First-principles data

| compound | case | theory | remark | transition level above valence band of GaN (-1/-2) [eV] | transition level below conduction band of GaN (-1/-2) [eV] | transition level above valence band of amorphous Al2O3 (-1/-2) [eV] | transition level below conduction band of amorphous Al2O3 (-1/-2) [eV] |
|---|---|---|---|---|---|---|---|
| oxygen vacancy near the interface of (0001)-oriented GaN with Al₂O₃ | 1.1 Å into the amorphous Al2O3 from interface 2, the N face, (000-1), of GaN against Al2O3, at a site bonded to 3 Al | HSE06 | one site in one model; one charge is only metastable; the glass itself may hold the carrier; the defect moves or rebonds away from this site; not converged with the cell's size; this method missed its lab check | 4.11 | -0.89 | 5.43 | 0.01 |